Calculated properties

formula & space group & system & method & remark & result \\
\hline
a-Si:H supercell of composition H$_{12}$Si$_{108}$ (hydrogen atomic fraction 10%) & - & reaction Si-H + HCl → Si-Cl + H2 of one molecule with one Si-H bond, one typical site, bond length 1.5 Å, first shell of attacked Si: H 1.50 Å, Si 2.38 Å, Si 2.39 Å, Si 2.41 Å, first shell of leaving H: 1 Si & transition-state theory on r2SCAN+rVV10 & not checked against measurements; a learned potential made the glass; some cells of the glass have a lower form; may be several orders of magnitude too high; no tunnelling or back reaction & reaction rate per bond at 25 °C in equilibrium with a gas reservoir at 1 bar (log10 of the value in s⁻¹) -15.7 \\
gallium nitride (GaN) & - & nearest-neighbor In$_\text{Ga}$–Si$_\text{Ga}$ pair, in the q = +1 charge state & r2SCAN & - & mean Bader charge per atom for 4 Ga atoms lying 4.2 Å from the defect center 1.62 e; Ga Bader charge (one atom, 4.8 Å from the defect center) 1.62 e \\
α-cristobalite SiO2(101) with 4.9 single silanols per nm² & - & band of the torsion of OH bonded to Si (one mode per cell) at the reacting site before the step Hf-O-H* + ZnEt2 → Hf-O-ZnEt* + C2H6 (earlier: HfCl4 binds at O-H and loses Cl as HCl, then H2O replaces the grafted group's Cl with OH, releasing HCl (three times)), 1.6 nm² cell & rev-vdW-DF2 & not checked against measurements & out-of-plane IR intensity per cell 24 km/mol \\
In-Ga-Zn oxide (amorphous, 1:3:6 metal atomic ratio) & - & Ga atom (bonded to 4 O; 3.39 Å from the defect) at an O vacancy holding two H (charge +2; as one H on metal and a hydroxyl; the missing O was bonded to 1 Ga and 3 Zn; nearest metals Ga at 1.6 Å, Zn at 2.1 Å, Zn at 2.1 Å, Zn at 2.6 Å and In at 3.4 Å) & r2SCAN & not checked against measurements; a learned potential made the glass; without the cell's charged background, about 0.2 eV higher per unit of positive charge; with the core hole its sign may differ & initial-state chemical shift of the Ga 1s binding energy from its mean in the defect-free film 0.09 eV; initial-state chemical shift of the Ga 1s XPS binding energy from the same atom's defect-free value 0.02 eV \\
amorphous In-Zn-O with In:Zn = 2:1 & - & Zn atom (neighbours O at 1.92, 1.93 and 1.94 Å; nearest metal In at 2.83 Å; 2.1 Å from the defect) at an O vacancy (charge +2; the missing O was bonded to 2 In and 2 Zn; nearest metals Zn at 2.1 Å, In at 2.4 Å, Zn at 2.5 Å, In at 2.7 Å and In at 3.2 Å) & LAK on r2SCAN geometries & such values missed their lab check; a learned potential made the glass & electric quadrupole interaction constant C_Q(⁶⁷Zn) 47.4 MHz; EFG asymmetry parameter η 0.23 \\
wurtzite Al$_{0.67}$Sc$_{0.33}$N(0001) capacitor with short-circuited Mo(110) electrodes & - & 8 cation planes thick, ordered alloy with zigzag chains of the rarer cation, bcc Mo strained to fit the film, abrupt single-domain model, with 1 N removed and 1 O added for each outermost cation at its top interface, polarized toward the top interface, at the interface that the polarization points away from & r2SCAN+rVV10 & not checked against measurements & number of contacts per unit area between film N and electrode Mo atoms 19.3 per nm²; minimum N(film)–Mo(electrode) interatomic distance d$_{min}$ 2.07 Å; ⟨d⟩ of N(film)–Mo(electrode) contacts 2.33 Å; number of contacts per unit area between film Al and electrode Mo atoms 13.3 per nm²; minimum Al(film)–Mo(electrode) interatomic distance d$_{min}$ 2.66 Å; ⟨d⟩ of Al(film)–Mo(electrode) contacts 2.92 Å \\
CH$_3$N(CH$_2$)CH$_2$ on θ-CuAl$_2$(101), Al/Cu termination & - & - & optB88-vdW//rev-vdW-DF2 & the same calculation in rev-vdW-DF2 missed its lab check & formation energy referenced to gas-phase CH$_4$, NH$_3$ and H$_2$ 2.82 eV \\
reaction Si3H8* → SiH3SiH2* + SiH3* on Si-terminated C54-TiSi2(111) precovered with 3.9 (Cp) per nm² & - & periodic surface cell of 1.82 square nanometres & harmonic transition-state theory on rev-vdW-DF2 & this method missed its lab check on clean surfaces' barriers; it may split as it lands; the layer has a lower arrangement that the search missed; the saddle has no imaginary mode on a rigid slab; the layer rearranges into a higher form than its reference, and a lower one may exist; DFT didn't follow the whole path & log10(k$_f$/s⁻¹) at 200 °C -14.2; log10(k$_f$/s⁻¹) at 300 °C -10.1; log10(k$_f$/s⁻¹) at 400 °C -7.2 \\
OH-terminated amorphous InGaZnO$_4$ (6.9 OH nm⁻²) & - & C atom (in C6H18HfN3; bonded to 3 H and N; C-N 1.45 Å; one of 5 alike) of the adsorbed product of the step O-H* + Hf(NMe2)4 → O-Hf(NMe2)3* + HNMe2, adsorbate coverage of 0.86 per nm² & PBEsol ΔSCF on r2SCAN+rVV10 geometries & not checked against measurements; one small patch, and a learned potential made the glass; the surface is metastable, as it has a lower form; the product may have lower forms & C 1s binding-energy shift relative to gas-phase Hf(NMe2)4 (C bonded to 3 H and N), averaged over 8 atoms of this kind -1.00 eV \\
RuSi & Pm-3m & V migration by the vacancy mechanism, on Ru's site, paired with a vacancy of Ru & r2SCAN & not checked against measurements; an upper bound; activation energies built on it missed their lab check & barrier to long-range 3D migration 3.54 eV; energy of the highest solute–vacancy exchange transition state above the lowest-energy solute–vacancy pair 2.63 eV \\
RhAl(001)/KNbO$_3$(001)/RhAl(001) capacitor (P4mm film, Rh-terminated electrodes) under short-circuit boundary conditions & - & 16 cation planes thick, ending in NbO2 below and KO above, CsCl-type RhAl strained to fit the film, abrupt single-domain model, polarized toward the top interface, reached by spontaneous reversal from the opposite polarity, planes counted from the interface that the polarization points away from & r2SCAN+rVV10 & not checked against measurements; the electrode is strained by up to 5.6% & out-of-plane polar cation–anion displacement in cation layer 13 0.15 Å; out-of-plane polar cation–anion displacement in cation layer 14 0.08 Å; out-of-plane polar cation–anion displacement in cation layer 15 0.16 Å; out-of-plane polar cation–anion displacement in cation layer 16 -0.20 Å \\
layered hexagonal (held flat) BeO with Mg on 50% of the cation sites & - & stress-free, one quasi-random Be24Mg24O48 cell & LDA & not checked against measurements & a lattice parameter 3.084 Å; c-axis lattice constant 4.316 Å \\
amorphous In-Ga-O with In:Ga = 1:1 & - & O atom (neighbours Ga at 1.86 Å (which has 4 O), Ga at 1.95 Å (6 O), In at 2.09 Å (6 O); 2.39 Å from the defect) at interstitial H (charge -1; as H on metal; nearest metals Ga at 1.5 Å, In at 2.0 Å, In at 2.8 Å, Ga at 3.1 Å and In at 3.5 Å) & r2SCAN ΔSCF & not checked against measurements; a learned potential made the glass; usually not the lowest form at this charge; without the cell's charged background, about 0.2 eV higher per unit of positive charge & ΔBE(O 1s) relative to the O mean in the defect-free film -0.66 eV \\
GaP (F-43m) at a substitutional Sn doping level of 7.7×10²⁰ cm⁻³ (Ga-site dopant fraction x = 3.12%) & - & non-SOC calculation, ordered array of neutral impurities, host at its undoped r2SCAN lattice constants & TASK on r2SCAN geometries & not checked against measurements & penetration of the Fermi level into the rigid conduction band of the undoped host filled with as many electrons 0.220 eV; D(E$_F$) for rigid bands of the pure host at matched electron density 6.2e+21 per eV per cm³ \\
the reaction Al(N(CH3)2)2(EtCp)* → Al(N(CH3)2)2* + (EtCp)* on Al/Ru-terminated RuAl(110) & - & - & rev-vdW-DF2 & this method missed its lab check & transition-state level on the energy profile, with the gas-phase reactant as zero -3.42 eV \\
bare (111)-oriented platinum surface & - & C atom (in CH3Al; bonded to 3 H and Al) of reacted AlMe3 (split into CH3Al (on Pt) and 2 × CH3 (on Pt)), adsorbate coverage of 0.94 per nm² & r2SCAN ΔSCF on r2SCAN+rVV10 geometries & its lab check passed, but had no case like this; other products may be lower & C 1s binding energy (referenced to the Fermi level, calibrated to one measured line) 283.24 eV \\